First-principles data

Formula & Symmetry & Functional & Result \\
\hline
Ba5SrZrO8 & Immm & r2SCAN & Hill-averaged shear modulus G$_{H}$ 43.44 GPa; isotropic Young's modulus in the Voigt–Reuss–Hill (VRH) scheme 110.7 GPa; energy relative to the composition-weighted average of Sr$_{6}$ZrO$_{8}$ and Ba$_{6}$ZrO$_{8}$ in their Fm-3m forms 11.60 meV per atom; Poisson's ratio (Voigt–Reuss–Hill average) 0.274; longitudinal wave velocity of the polycrystalline aggregate 5.073 km/s; polycrystalline shear wave velocity 2.831 km/s \\
zinc cadmium oxide (Zn$_{2}$CdO$_{3}$) & Cmc2$_{1}$, orthorhombic & CHGNet 0.3.0 (machine-learned potential) & Hill-averaged shear modulus G$_{H}$ 27.31 GPa; isotropic Young's modulus in the Voigt–Reuss–Hill (VRH) scheme 75.74 GPa; energy relative to the composition-weighted average of ZnO and CdO in their P63mc forms 2.738 meV per atom; Poisson's ratio (Voigt–Reuss–Hill average) 0.387; longitudinal wave velocity of the polycrystalline aggregate 5.022 km/s; polycrystalline shear wave velocity 2.160 km/s \\
intermetallic Rb$_{4}$Cd$_{2}$PbSn & Amm2, orthorhombic & PBEsol & Hill-averaged shear modulus G$_{H}$ 6.89 GPa; isotropic Young's modulus in the Voigt–Reuss–Hill (VRH) scheme 17.62 GPa; maximum zone-centre vibrational frequency of the computational cell 176.6 cm-1; Poisson's ratio (Voigt–Reuss–Hill average) 0.279; longitudinal wave velocity of the polycrystalline aggregate 2.217 km/s; polycrystalline shear wave velocity 1.228 km/s \\
Ga$_{2}$S$_{2}$Se & I4$_{1}$md, tetragonal & PET-OMat-S (machine-learned potential) & Hill-averaged shear modulus G$_{H}$ 19.40 GPa; isotropic Young's modulus in the Voigt–Reuss–Hill (VRH) scheme 46.34 GPa; stiffness matrix element C11 62.32 GPa; stiffness matrix element C12 7.85 GPa; stiffness matrix element C13 11.15 GPa; stiffness matrix element C33 44.53 GPa \\